Simulation summary

Calculations on cubic zinc hexafluorostannate (space group Fm-3m) with DFT-PBEsol yield an average electron effective mass of 0.43 m₀. With DFT-HSE06, we obtain for trigonal Y3AsBi2 (space group P-3m1) (in the unit cell of Y3PBi2) (remark: without LO-TO splitting) a highest-frequency Γ mode without LO–TO splitting of 195 cm⁻¹. Calculations on monoclinic ordered Sr0.5Ca2.5Ga2As4 (space group C2) with DFT-PBEsol yield a polycrystalline longitudinal elastic wave velocity v_l of 4.422 km s⁻¹, a polycrystalline transverse sound velocity of 2.498 km s⁻¹ and an elastic-constant Debye temperature T_D of 286.2 K. With DFT-HSE06, we obtain for monoclinic GaInAlBAs4 (space group Pm) (under an applied pressure of 1.5 GPa) a lowest zone-center optical phonon frequency (negative if imaginary) of 60.65 cm⁻¹.